compound, system, theory, "distance between C and Ge at the transition state, the shorter of two bonds the reaction forms [Å]", "TS bond distance C-Ge, longer of the two bonds formed in the reaction [Å]", lower limit of the transition-state imaginary frequency [cm⁻¹]
otherwise H-covered Ge(110), "reaction C2H4(g) → C2H4* (addition to dangling bonds; one C atom bonds to each site) at two top atoms that face each other across a trough (bare Ge and bare Ge), 1.36 nm² cell", r2SCAN+rVV10, 2.37, 3.31, 117